DFT results

mBJ run on BaMgAg2V2O8 (#147), uniaxial [1-100] strain of +1.5% finished: calculated Eg = 3.2 eV
r2SCAN+SOC run on MgIrZn2 (#119) finished: mean atomic volume = 14 Å3/atom
DFT (r2SCAN) run on La5LuIn2N2 (#139) finished: E_f = -1.0 eV atom⁻¹
PET-OMat-S (machine-learned potential) run on Mg2GeSiP4 (I-4) finished: elastic tensor component C44 = 47.34 GPa, isotropic Poisson ratio (VRH) = 0.289, polycrystalline P-wave velocity = 6.528 km s⁻¹, vt (polycrystal) = 3.555 km s⁻¹, Debye temperature ΘD from the average sound velocity = 422.1 K
DFT (PBEsol) run on CoPtCu10 (C2/m), at 6 GPa finished: net magnetic moment μ = 0.1 Bohr magnetons per atom
hybrid DFT (HSE06) run on Zn2SnSiSbP3 (#1) finished: E_f = -0.2 eV atom⁻¹
mTASK run on CsKHgF6 (#156) (remark: doubtful: the average over energy may be far from the value at the Fermi level itself, and can even change the other way) finished: DOS near EF (about ±0.2 eV) = 1.086 states/eV per atom
vdW-DF-cx run on HgGa4As4Te (#160) (remark: doubtful: it includes the strain energy of another functional's geometry) finished: E_f = -0.2 eV atom⁻¹
PBEsol+D3(BJ)+SOC run on InGaSSe (#160), -1% (0001) biaxial strain finished: calculated minimum vertical band gap = 0.738 eV
DFT (r2SCAN) run on CsRbInGaO4 (#82), at 3 GPa finished: volumetric strain = -4.952 %
DFT (PBEsol) run on ordered PbS0.8Se0.2 (#166) (remark: without LO-TO splitting) finished: highest optical phonon frequency at Γ = 230 cm-1
DFT-LDA run on AgHg2GaSe4 (#121), constrained to the AgCd2GaSe4 lattice finished: calculated Eg = 0.0 eV